Simulation summary

[rev-vdW-DF2] otherwise hydrogen-covered (11-20) face of 4H-SiC, band of the umbrella of SiH3 bonded to C (mixed with the bend of SiH bonded to three C; one mode per cell) at the reacting site after the step SiH4(g) → SiH3* + H* (at two bonded surface atoms (bare Si and bare C)), 1.1 nm² surface cell (remark: not checked against measurements; the product may have lower forms): IR intensity per cell with the field normal to the surface = 37 km/mol